DFT results

The (101) surface of vanadium(IV) oxide(R) (11.9 Å thick) was studied in LDA, where its density of states within about 0.2 eV of the Fermi level equals 0.582 states/eV per atom, its spin polarisation near the Fermi level equals 7.46 % and its largest spin moment on one atom equals 1.109 μB.
Within PBEsol, hexagonal LiBa₂AgP₂ (space group P6̄m2) is found to have a hole mass (harmonic mean over directions) of 0.160 m_e, a shear modulus (Hill average) of 34.03 GPa, a Young's modulus (Hill average) of 83.51 GPa, an elastic constant C11 of 107.7 GPa and an elastic constant C12 of 29.15 GPa.
Within r2SCAN+D3(BJ), orthorhombic BaIrAs₂(001) (space group Cmcm) (9.0 Å thick) is found to have a surface energy of 0.89 J/m2.
Within EAM (force field), the (100) surface of AgAl3 (space group P4/nmm) (8.6 Å film) is found to have a surface energy of 1.08 J/m2.
Within SevenNet-0 (machine-learned potential), Y6Ni3PtAg6 (space group P-6) is found to have a shear modulus (Hill average) of 16.65 GPa, a Young's modulus (Hill average) of 46.49 GPa, a highest zone-centre vibration of the computed cell of 162.6 cm⁻¹, an energy of mixing from Y3Pt2Ag3 and Y3Ni2Ag3 in the P-62m structure of 1.415 meV/atom, a Poisson's ratio (Hill average) of 0.396 and a longitudinal speed of sound in a polycrystal of 3.553 km/s.
tetragonal FeCo₅(110) (space group P4/mmm) (3.5 Å thick) was studied in vdW-DF-C09, where its magnetic moment equals 1.93 μB/atom.
A Co_Fe center in tetragonal Fe₂TlS₂ (space group I4/mmm) (1 in every 10 substituted) was studied in LDA (remark: doubtful: it includes the strain energy of another functional's geometry), where its substitution energy equals 0.28 eV.
orthorhombic Fe₂PdAl₂B₂ (space group Cmmm) was studied in PBEsol, where its volume equals 10.4 Å³/atom.
An As_S center (site 3 of 3) in monoclinic TiSnS₂Se₂ (space group Cm) (1 in every 12 substituted) was studied in r2SCAN, where its lattice constant a equals 13.65 Å, its lattice constant b equals 7.219 Å, its lattice constant c equals 7.892 Å, its mean distance from the doped site to its 3 nearest neighbours equals 2.495 Å and its change in volume per atom equals 8.358 %.
monoclinic RhNiGe₄ (space group C2/m) was studied in MACE-MPA-0 (machine-learned potential), where its volume equals 16.7 Å³/atom.
A neutral Vac_C center in Nb₂SC MAX phase (32 atoms per supercell, pure elements as reference) was studied in PBEsol, where its formation energy equals 1.11 eV.
Within HISS, rhombohedral Ti₂Cr₂C₃N(112̄0) (space group R3̄m) (5.9 Å thick) is found to have a calculated band gap of 0.00 eV.